Calculated properties

| formula | space group | case | lab value | method | result |
|---|---|---|---|---|---|
| YCu | R-3m | - | - | PBE | V/N 21 Å^3/atom |
| Mo2AsN | P-6m2 | - | - | PET-OMAD-S (machine-learned potential) | V/N 13 Å^3/atom |
| L21 TiCu2In | - | - | - | LDA | compression modulus 152 GPa |
| Li2O | Fm-3m | biaxially strained by -2% in the (001) plane | - | PBE | directional harmonic mean hole mass ⟨1/mh*⟩⁻¹ 1.314 m0; strain energy per atom 4.139 meV/atom; mean in-plane stress σ∥ (positive = tensile) -4.331 GPa |
| antifluorite K2Se | - | same cell size and shape as K2S | - | PBE+D3(BJ) | computed smallest direct gap 2.727 eV |
| defect chalcopyrite CdGa2S4 | - | 6 GPa | CdGa2S4 (I-4) at ambient pressure: smallest direct gap = 3.44 eV (direct, optical absorption) | HSE03 | computed smallest direct gap 3.338 eV |
| TlI | Fm-3m | - | TlI (Cmcm): band gap = 2.79 eV | r2SCAN+SOC | computed bandgap energy 1.9 eV |
| D022 TiAl3 | I4/mmm | at 6 GPa | - | PBEsol | V/N 15 Å^3/atom |